First-principles data

[r²SCAN+rVV10] Bi2La3Se (P-3m1, #164): average imaginary part of the interband relative permittivity (800–2500 nm) = 6.3